| Compound | Space group | System | Method | Electron affinity [eV] |
|---|---|---|---|---|
| AgBi₂ClS₃(010) surface | P2₁/m | 9.9 Å thick | GGA-PBEsol | 4.11 |